Simulation summary

Within SevenNet-0 (machine-learned potential), a neutral N vacancy (3-fold site) in AlB4N5 (I-4) (30-atom cell, from the pure elements) is found to have a formation energy of 5.09 eV.
Within HSE06 hybrid DFT, the (110) surface of BaAu2Si (I41/amd) (5.6 Å film) is found to have a work function of 3.70 eV.
Within r2SCAN meta-GGA, a Fe$_{Rh}$ center in LiRhF$_{6}$ (No. 148) (substituted fraction x = 1/4) is found to have a lattice constant a of 4.881 Å, a lattice constant c of 13.40 Å, a mean distance from the doped site to its 6 nearest neighbours of 1.763 Å and a change in volume per atom of -1.106 %.
Within AM05, Nb substituting for Ta in TaVW4Mo2 (P-4m2) (1 in 4) (remark: doubtful: it includes the strain energy of another functional's geometry) is found to have a substitution energy of 0.13 eV.
a (11$\bar{2}$0)-oriented NbPtGe surface (No. 187) (10.8-Å-thick slab) was studied in DFT-LDA (remark: doubtful: it includes the strain energy of another functional's geometry), where its surface energy equals 1.90 J/m².
Within PBEsol+D3(BJ), a (100)-oriented CuAl$_{2}$AsSe$_{2}$ surface (No. 119) (3.9-Å-thick slab) is found to have an electron affinity of 3.73 eV.
a (110)-oriented TaNbWRu surface (No. 216) (6.7-Å-thick slab) was studied in r2SCAN meta-GGA, where its work function equals 4.64 eV.
Co$_{5}$NiAl$_{6}$ (No. 71) was studied in HSE06 hybrid DFT, where its magnetic moment equals 0.32 μB per atom.
Within rev-vdW-DF2, an In$_{Sn}$ center (7-fold site) in Pt$_{3}$Sn$_{2}$ (No. 63) (substituted fraction x = 1/12) (remark: doubtful: it includes the strain energy of another functional's geometry) is found to have a substitution energy of 0.07 eV.
A Co$_{Si}$ center (next to 1 Ge, 2 Si and 1 Sn) in Si$_{4}$Ge$_{3}$Sn (No. 35) (substituted fraction x = 1/16) was studied in HSE06 hybrid DFT (remark: doubtful: it includes the strain energy of another functional's geometry), where its substitution energy equals 1.63 eV.
Within r²SCAN+SOC, Au2In2SnBi (R3m) (remark: doubtful: it includes the strain energy of another functional's geometry) is found to have a formation energy of -0.14 eV per atom.
Within r2SCAN meta-GGA, a neutral V$_{Ta}$ center in KTaN$_{2}$ (No. 122) (32 atoms per supercell) is found to have a net spin moment of the cell of 5 μB and a largest spin moment on one atom of 0.766 μB.
Within HISS, a Sb$_{V}$ center in 1T-VS$_{2}$ (No. 164) (substituted fraction x = 1/9) is found to have a net spin moment of the cell of 9 μB and a largest spin moment on one atom of 1.622 μB.
Within r2SCAN meta-GGA, W4C3 (R-3m) is found to have a density of states within about 0.4 eV of the Fermi level of 0.476 states/eV per atom.
CaAg$_{2}$SnS$_{4}$ (No. 121) was studied in r2SCAN meta-GGA (remark: doubtful), where its hole mass (harmonic mean over directions) equals 0.614 m_e.
Within r2SCAN meta-GGA, a (110)-oriented ZrPt$_{5}$Zn$_{4}$ surface (No. 123) (6.1-Å-thick slab) (remark: doubtful) is found to have a density of states within about 0.2 eV of the Fermi level of 0.314 states/eV per atom.
A 2D sheet of ordered MoS0.5Se0.5Te (Cm, #8) (layer number N = 1) was studied in r2SCAN meta-GGA (remark: doubtful), where its ionization energy equals 5.29 eV.
Within WC, LiBa$_{2}$AgP$_{2}$ (No. 187) is found to have a calculated smallest direct gap of 0.643 eV.
a (001)-oriented Sc$_{2}$CrC$_{2}$ surface (No. 12) (11.0-Å-thick slab) was studied in HSE03 (remark: doubtful: it includes the strain energy of another functional's geometry), where its surface energy equals 2.15 J/m².
Within DFT (PBEsol), a neutral O vacancy ($\mathrm{V_{O}}$) (site 4 of 4) in orthorhombic NbO$_{8}$Ti$_{2}$W (Cmm2) (24-atom cell, chemical potentials of the pure elements) is found to have a formation energy of 5.49 eV.
Within HISS, NbMnPt$_{14}$ (No. 123) is found to have a density of states within about 0.4 eV of the Fermi level of 0.490 states/eV per atom, a spin polarisation near the Fermi level of -27.02 % and a largest spin moment on one atom of 4.440 μB.
A neutral Sr$_{i}$ center in SrScPd$_{2}$Al (No. 119) (25 atoms per supercell) was studied in DFT (PBEsol), where its density of states within about 0.4 eV of the Fermi level equals 0.705 states/eV per atom.
Within AM05, a Zn$_{Au}$ center (site 3 of 4) in Au$_{4}$Ga$_{3}$Sb$_{3}$ (No. 156) (substituted fraction x = 1/12) (remark: doubtful: it includes the strain energy of another functional's geometry) is found to have a substitution energy of 0.64 eV.
a (100)-oriented YCuBC surface (No. 129) (7.1-Å-thick slab) was studied in r2SCAN meta-GGA, where its density of states within about 0.2 eV of the Fermi level equals 0.388 states/eV per atom.
a (110)-oriented Ca$_{3}$Mg$_{4}$La surface (No. 123) (13.8-Å-thick slab) was studied in r2SCAN meta-GGA, where its mean distance to the nearest neighbour equals 3.367 Å, its distance between the film's outermost nuclei equals 11.29 Å and its shortest distance between two atoms equals 3.303 Å.
Within MACE-MPA-0 (machine-learned potential), KNaBeGeCl6 (R3) is found to have a shear modulus (Hill average) of 4.66 GPa, a Young's modulus (Hill average) of 12.44 GPa, an elastic constant C11 of 21.39 GPa, an elastic constant C12 of 10.76 GPa, an elastic constant C13 of 9.35 GPa and an elastic constant C33 of 14.46 GPa.
Sr$_{2}$Au$_{4}$SnGe$_{3}$ (No. 115) was studied in r²SCAN+SOC, where its calculated band gap equals 0.00 eV.
A Sb$_{Sn}$ center in CaBi$_{2}$SnO$_{6}$ (No. 146) (substituted fraction x = 1/4) was studied in r2SCAN meta-GGA (remark: doubtful), where its substitution energy equals 2.44 eV.
Within r²SCAN+SOC, As substituting for Sb in LaYSbBi (R3m) (1 in 7) is found to have a density of states within about 0.4 eV of the Fermi level of 0.162 states/eV per atom.
Sr$_{3}$Pd$_{3}$GaSn$_{2}$ (No. 38) was studied in PET-OMAD-S (machine-learned potential), where its shear modulus (Hill average) equals 26.64 GPa, its Young's modulus (Hill average) equals 70.00 GPa, its highest zone-centre vibration of the computed cell equals 162.7 cm⁻¹, its energy of mixing from SrPdGa and SrPdSn in the P-62m structure equals 6.622 meV/atom, its Poisson's ratio (Hill average) equals 0.314 and its longitudinal speed of sound in a polycrystal equals 3.704 km/s.
Hf$_{4}$FeGa (No. 124) was studied in r2SCAN meta-GGA, where its density of states within about 0.4 eV of the Fermi level equals 0.944 states/eV per atom.
Within rVV10, Cd substituting for Al in NbRu2Al (Fm-3m) (1 in 8) is found to have a density of states within about 0.4 eV of the Fermi level of 0.272 states/eV per atom.